{"compound": "barium platinum indium germanide (Ba2Pt4InGe3)", "space_group": "No. 115", "method": "r2SCAN", "V_zz(In) [×10²¹ V/m²]": -0.54}